Computed values

When a surface Co atom (bonded to H and 9 Co; level with the adsorbate-free surface's top heavy atom; one of 2 alike) beside reacted SiH3Cl (split into ClH2Si (on Co) and H (on Co)) on bare (0001)-oriented cobalt surface (coverage 1.19 per nm²) is calculated with PBEsol ΔSCF on r2SCAN+rVV10 geometries (remark: its lab check passed, but had no case like this; its calibration, in a metal, may not carry over; other products may be lower; about the mean of a spin-split line), the core-level Co 2p3/2 binding energy (from the Fermi level, calibrated to one measured line) is 778.18 eV.
When a Co atom (in C5H5Co; bonded to 5 C, and to 3 Rh of the surface) of the adsorbed product of the step Co(C5H5)(CO)* → Co(C5H5)* + CO* (earlier: CoCp(CO)2 dissociates at its bond to CO) on bare (111)-oriented rhodium surface (coverage 1.01 per nm²) is calculated with PBEsol ΔSCF on r2SCAN+rVV10 geometries (remark: its lab check passed, but had no case like this; may be in another magnetic state; its calibration, in a metal, may not carry over; the product may have lower forms; less sure for a transition metal in a compound), the core-level Co 2p3/2 binding energy (from the Fermi level, calibrated to one measured line) is 778.36 eV.